{"formula": "YCuOSe", "sg": "P4/nmm", "xc": "r2SCAN", "F_vib(50 K) [meV/atom]": 38, "F_vib(100 K) [meV/atom]": 34, "F_vib(200 K) [meV/atom]": 15, "F_vib(298 K) [meV/atom]": -14, "F_vib(600 K) [meV/atom]": -143, "F_vib(1000 K) [meV/atom]": -373}
{"formula": "AuI", "sg": "P42/ncm", "case": "hole transport", "xc": "r²SCAN + spin-orbit coupling", "peak relaxation-time-normalized power factor at room temperature [×10¹⁰ W/(m K² s)]": 10, "peak relaxation-time-normalized power factor at 600 K [×10¹⁰ W/(m K² s)]": 25, "peak relaxation-time-normalized power factor at 900 K [×10¹⁰ W/(m K² s)]": 39}